Crystal  Symmetry  Method  Mean atomic volume [Å³/atom]
LaGdY2Bi2  C2/m  HSE06 hybrid DFT  31